Calculated properties

At the transition-state theory on rev-vdW-DF2//r²SCAN+rVV10 (no better than guessing on published processes) level, the initial uptake of tetrakis(ethylmethylamido)hafnium with no inhibitor on Cu2O(100) at a bridging OH coverage of 5.6 nm⁻² (a proxy for the native oxide on Cu) versus amorphous SiO2 at a surface OH coverage of 4.1 nm⁻² (under 10 Pa of precursor) (remark: this method missed its lab check on sticking probabilities; first steps on ideal surfaces, not a film's selectivity; one patch of a glass that a learned potential made; the slab has a lower form; this approach missed its lab check on selectivity; uptake on SiO2 may be too high; uptake on oxidised Cu may be too high) shows a log10 of the uptake rate on oxidised Cu over that on SiO2 at 150 °C of 0.0, a log10 of the uptake rate on oxidised Cu over that on SiO2 at 250 °C of 0.0 and a log10 of the uptake rate on oxidised Cu over that on SiO2 at 350 °C of 0.0.